Simulation summary

| Formula | Case | Functional | Remark | Result |
|---|---|---|---|---|
| bare Rh(111) | I atom (bonded to Ti, and to 3 Rh of the surface; one of 3 alike) of intact adsorbed TiI4, coverage 1.01 per nm² | RPBE ΔSCF on r2SCAN+rVV10 geometries | its lab check passed, but had no case like this; partly dissociated, with a bond stretched by over 18%; at best metastable, as a reacted form is lower | BE(I 3d5/2) relative to the Fermi edge with single-line experimental calibration 619.94 eV |
| β-Ga₂O₃ (010) surface without adsorbates | I atom (bonded to Ga of the surface) of reacted SiH2I2 (split into SiH2 (on O) and 2 × I (on Ga)), coverage 0.73 per nm² | r2SCAN ΔSCF on r2SCAN+rVV10 geometries | its lab check passed, but had no case like this; the surface is metastable, as it has a lower form; other products may be lower | BE(I 3d5/2) relative to E_vac of the surface prior to adsorption (single-line experimental calibration) 625.07 eV |
| clean NiSi(010) (Pnma setting, b the shortest axis) | I atom (bonded to 2 Ni of the surface) of reacted HfI4 (split into HfI2 (on Ni and Si), I (on Ni) and I (on Si)), coverage 0.89 per nm² | RPBE ΔSCF on r2SCAN+rVV10 geometries | its lab check passed, but had no case like this; the thin slab distorts; the surface is metastable, as it has a lower form; other products may be lower | BE(I 3d5/2) relative to the Fermi edge with single-line experimental calibration 618.98 eV |
| amorphous Al₂O₃ with 7.2 F atoms/nm² | I atom (bonded to Si) of intact adsorbed SiH2I2, coverage 0.90 per nm² | HSE06 ΔSCF on r2SCAN+rVV10 geometries | its lab check passed, but had no case like this; one small patch, and a learned potential made the glass; the surface is metastable, as it has a lower form | BE(I 3d5/2) relative to E_vac of the surface prior to adsorption (single-line experimental calibration) 626.74 eV |
| distorted form of the adsorbate-free c-TaN(100) surface | I atom (in I2Si; bonded to Si, and to Ta of the surface; one of 2 alike) of reacted SiI4 (split into I2Si (on Ta) and 2 × I (on Ta)), coverage 0.65 per nm² | r2SCAN ΔSCF on r2SCAN+rVV10 geometries | its lab check passed, but had no case like this; the thin slab distorts; the surface is metastable, as it has a lower form; the slab is probably too thin, so it may be 0.4 eV off; other products may be lower | BE(I 3d5/2) relative to the Fermi edge with single-line experimental calibration 619.70 eV |
| pristine CoSi₂(111) terminated by a complete Si–Co–Si triple layer | I atom (bonded to Hf, and to Co and Si of the surface; one of 2 alike) of intact adsorbed HfI4, coverage 0.91 per nm² | r2SCAN ΔSCF on r2SCAN+rVV10 geometries | its lab check passed, but had no case like this; at best metastable, as a reacted form is lower | BE(I 3d5/2) relative to the Fermi edge with single-line experimental calibration 619.78 eV |
| Ru(0001) with one fcc-bound H atom per top-layer Ru atom | I atom (in a molecule with no bond to the surface; bonded to Hf; one of 4 alike) of intact adsorbed HfI4, coverage 0.99 per nm² | PBEsol ΔSCF on r2SCAN+rVV10 geometries | its lab check passed, but had no case like this; a charge-transfer final state, so the main line may lie higher | BE(I 3d5/2) relative to the Fermi edge with single-line experimental calibration 620.08 eV |